## ZrOSe in P4/nmm
r2SCAN results
mean surface energy of the equilibrium morphology: 0.31 J m⁻²
area fraction of the dominant facet family in the Wulff shape: 79 %
Wulff shape flatness: 7.05
elongation of the Wulff shape: 1
Wulff shape sphericity Ψ: 0.52
energy of formation for a particle 5 nanometres in size: -2.534 eV per atom

## Sr3ScRhO6 in R-3c
r2SCAN results
mean surface energy of the equilibrium morphology: 1.24 J m⁻²
area fraction of the dominant facet family in the Wulff shape: 50 %
Wulff shape flatness: 1
elongation of the Wulff shape: 1.61
Wulff shape sphericity Ψ: 0.91
energy of formation for a particle 5 nanometres in size: -2.708 eV per atom

## hafnium copper silicide (HfCuSi$_2$) in P4/nmm
r2SCAN results
mean surface energy of the equilibrium morphology: 1.75 J m⁻²
area fraction of the dominant facet family in the Wulff shape: 39 %
Wulff shape flatness: 1
elongation of the Wulff shape: 1.07
Wulff shape sphericity Ψ: 0.95
energy of formation for a particle 5 nanometres in size: -0.268 eV per atom

## CaNd$_8$S$_9$F$_8$ in I4/mmm
r2SCAN results
mean surface energy of the equilibrium morphology: 0.61 J m⁻²
area fraction of the dominant facet family in the Wulff shape: 47 %
Wulff shape flatness: 2.15
elongation of the Wulff shape: 1
Wulff shape sphericity Ψ: 0.82
energy of formation for a particle 5 nanometres in size: -3.168 eV per atom